Within DFT-PBEsol, Ge5Si11 (Pm) ((010) plane strained biaxially by -1%) (remark: doubtful: the gap is so narrow that the bands may be crossed or inverted) is found to have a calculated smallest direct gap of 0.057 eV.
Within DFT-r2SCAN, a free-standing 2D crystal of HfSeO (biaxially strained in plane by +2%) is found to have an energy relative to the unstrained cell of 13.10 meV/atom and a mean in-plane stress, positive in tension of 3.054 N/m.